{"compound": "Co3CuNi", "space_group": "Cm, monoclinic", "method": "HSE06", "remark": "doubtful: the cell isn't fully relaxed", "density of states within about 0.4 eV of the Fermi level [states/eV per atom]": 0.338, "spin polarisation near the Fermi level [%]": -35.92, "largest spin moment on one atom [μB]": 2.221, "energy of mixing from Co4Ni and Cu4Ni in the I4/m structure [meV/atom]": 28.35}
{"compound": "NiCu2Sn4", "space_group": "R-3m, rhombohedral", "system": "Fe at the Cu position (Fe(Cu)), 1 in every 8 substituted", "method": "r2SCAN+rVV10", "density of states within about 0.4 eV of the Fermi level [states/eV per atom]": 0.393, "spin polarisation near the Fermi level [%]": -3.35, "net spin moment of the cell [μB]": 2.674, "largest spin moment on one atom [μB]": 2.614}
{"compound": "HfMoN", "space_group": "P4/nmm, tetragonal", "method": "r²SCAN", "density of states within about 0.4 eV of the Fermi level [states/eV per atom]": 0.379}
{"compound": "AuSnSb", "space_group": "P2_13, cubic", "method": "r²SCAN", "density of states within about 0.4 eV of the Fermi level [states/eV per atom]": 0.378}
{"compound": "Ta3MoSi2C6", "space_group": "P3m1, trigonal", "system": "neutral Si-on-Mo antisite (Si(Mo)), 48-atom simulation cell", "method": "MGGAC", "density of states within about 0.4 eV of the Fermi level [states/eV per atom]": 0.343}
{"compound": "Sr2Ag3Zn4Sn", "space_group": "C222, orthorhombic", "system": "Ga at the Zn position (Ga(Zn)) (site 1 of 3), 1 in every 12 substituted", "method": "HSE06", "density of states within about 0.4 eV of the Fermi level [states/eV per atom]": 0.382}
{"compound": "Ti6CN2O3", "space_group": "P-1, triclinic", "system": "neutral N vacancy (V(N)), 36-atom simulation cell", "method": "r2SCAN+rVV10", "density of states within about 0.4 eV of the Fermi level [states/eV per atom]": 0.468}
{"compound": "Al3NAsSb", "space_group": "Cm, monoclinic", "system": "neutral N vacancy (V(N)) (site 1 of 2), 36-atom simulation cell", "method": "PBEsol", "density of states within about 0.4 eV of the Fermi level [states/eV per atom]": 0.195}